First-principles data

| Crystal | Symmetry | Method | ΔH$_f$ [eV/atom] |
|---|---|---|---|
| Nd$_4$BI$_3$Cl$_2$ | C2/m | r2SCAN+rVV10 | -1.6 |
| Hf4NbPd3 | P4/mmm | r²SCAN | -0.5 |
| LaNiAs | P63/mmc | r²SCAN | -1.2 |
| Sr$_4$Ag$_3$Au | Pmm2 | r²SCAN | -0.4 |
| Sc4MgZn3 | P4/mmm | r²SCAN | -0.3 |
| TlFe$_2$SnCl$_8$ | P1 | r2SCAN+U+rVV10 | -1.1 |
| BaScSn | P4/nmm | r²SCAN | -0.7 |
| Ba2CaO2Cl2 | I4/mmm | r²SCAN | -3.0 |
| AgNpI$_6$ | C2/m | r2SCAN+rVV10 | -0.7 |
| ScHfAg2Sn2 | P3m1 | r²SCAN | -0.3 |
| La$_2$CoCu | P2$_1$/m | r²SCAN | 0.0 |
| Ba$_2$Ca$_3$Ga$_2$ | C2/m | r²SCAN | -0.3 |
| Ba$_2$PtBiN | P4/mmm | r2SCAN+rVV10 | -0.9 |
| Y$_3$Ir$_2$Ge$_4$ | C2/m | r²SCAN | -0.9 |
| AgGa$_2$Sn | C2/c | r²SCAN | 0.1 |
| YTi2Pd9 | P4/mmm | r²SCAN | -0.7 |